Calculated properties

compound, system, functional, remark, result
HfF4(100) with a single HfF4 unit added, "ligand transfer F* + SiHCl(CH3)2 → Cl* + SiHF(CH3)2, which hands Cl to the added Hf atom (originally bonded to 6 F), cell area 1.52 nm²", HSE06-D3(BJ)//r2SCAN+rVV10, not checked against measurements, "adsorption energy before reaction (negative if bound) -0.79 eV; reaction energy (from the separated reactants to the separated products) -0.13 eV; reaction energy (from the separated reactants to the adsorbed products, before desorption) -0.92 eV; desorption energy of the gaseous product 0.80 eV"
monolayer MoS2 on a polar monolayer of CuInP2S6, "2×2 on 1×1 cells, the polar layer strained to fit, the polar layer's dipole away from MoS2, which lies on its side without the Cu", optB86b-vdW, not checked against measurements, valence band offset (MoS2's edge minus the polar layer's) 0.437 eV; valence band edge of MoS2 relative to the vacuum below the polar layer -5.662 eV; conduction band offset (MoS2's edge minus the polar layer's) 0.890 eV; conduction band edge of MoS2 relative to the vacuum below the polar layer -3.897 eV
InGaZnO4 in a low-density amorphous state at 4.75 g/cm³, "Ga atom (neighbours O at 1.79, 1.81, 1.84 and 1.84 Å; nearest metal In at 2.97 Å; 2.38 Å from the defect) at interstitial H (charge +1; as a hydroxyl; nearest metals Ga at 2.4 Å, Zn at 2.6 Å, Ga at 3.2 Å, In at 3.2 Å and Ga at 3.4 Å)", HSE06 on r2SCAN geometries, such values missed their lab check; a learned potential made the glass; includes a lasting rearrangement of the glass, quadrupole coupling C_Q of ⁷¹Ga 16.1 MHz; field-gradient asymmetry η 0.75
Ti-doped polar orthorhombic HfO2 (Pca2₁) with Ti on 6.25% of cation sites, "polar-phase (111) in-plane lattice, ε∥ = +1%, this phase in its lowest-energy epitaxial orientation, single quasirandom Hf30Ti2O64 supercell", r²SCAN, not checked against measurements, energy relative to the polar Pca21 film 0.0 meV per formula unit
solid Au(C9H18N2)(hmds) (C9H18N2 has SMILES CC(C)N1[C-]=[N+](C(C)C)CC1), "molecular crystal, space group C2/c, 2 formula units per primitive cell", r2SCAN+rVV10//rev-vdW-DF2, the same calculation in rev-vdW-DF2 missed its lab check on differences between like compounds, static sublimation energy (no vibrations) 151.1 kJ/mol; sublimation enthalpy at 298 K (estimated as the static energy minus 2RT) 146.1 kJ/mol
"anion dissociation (GaHCl⁻ → GaCl + H⁻, gas phase)", -, ωB97M-V//ωB97X-D3(BJ), not checked against measurements, dissociation energy at 0 K 2.14 eV
"(OH + H)/Si(100)-(2×1) (one pair per dimer, all OH on one side of the row)", "I atom (bonded to Hf; one of 4 alike) of intact adsorbed HfI4, adsorbed at a surface density of 0.85 × 10¹⁴ per cm²", PBEsol ΔSCF on r2SCAN+rVV10 geometries, not checked against measurements, core-level I 3d5/2 binding-energy shift (relative to I bonded to Hf in gaseous HfI4) -2.20 eV
"AlN(10-10), with one F on each top Al and one H on each top N", "surface F atom (bonded to Al, and to Hf of the adsorbate; level with the adsorbate-free surface's top heavy atom; one of 2 alike) beside intact adsorbed HfCl4, adsorbed at a surface density of 1.08 × 10¹⁴ per cm²", r2SCAN ΔSCF on r2SCAN+rVV10 geometries, "its lab check passed, but had no case like this", "core-level F 1s binding energy (from the vacuum level of the adsorbate-free surface, calibrated to one measured line) 692.39 eV"
C dangling bond (backed by three Si) with added SH near the interface of SiO2 on the polar faces of 4H-SiC, "0.9 Å from the SiO2/4H-SiC(000-1) C-face interface (interface 2), on the 4H-SiC side", TASK, one site in one model; a lower structure may be missing; the same calculation in HSE06 missed its lab check, transition level above valence band of 4H-SiC (+1/0) 0.07 eV
Ru(cyclo[C(CH2CH2)CHCHCHCHCH])(chd) adsorbed on Ru(10-15), "chd: 1,3-cyclohexadiene", rev-vdW-DF2, "a bond is so stretched that an adsorbate may be little more than its pieces; some starts fell apart, so it may be short-lived", net Bader charge on the adsorbate -0.70 e; work function change on adsorption (one adsorbate per 1.69 nm²) -0.97 eV; highest harmonic wavenumber of the adsorbate 3096 cm-1
gaseous IrH2Cl2, name: dichlorodihydridoiridium, ωB97M-V//ωB97X-D3(BJ), -, change in the cation's energy on relaxing from the neutral's geometry -0.21 eV; change in the anion's energy on relaxing from the neutral's geometry -0.23 eV
H-Si(110) surface, "neutral Al atom on Si's site, simulation cell of area 1.25 nm²", rev-vdW-DF2//r2SCAN+rVV10, r2SCAN+rVV10 missed its lab check, "segregation energy from the sixth atomic layer to the top atomic layer (negative if favourable) 0.19 eV; segregation energy from the sixth atomic layer to the second atomic layer (negative if favourable) 0.04 eV; segregation energy from the sixth atomic layer to the third atomic layer (negative if favourable) 0.02 eV; segregation energy from the sixth atomic layer to the fourth atomic layer (negative if favourable) -0.01 eV; segregation energy from the sixth atomic layer to the top atomic layer, with that site's H gone to the gas as ½ H2 (negative if favourable) -0.05 eV"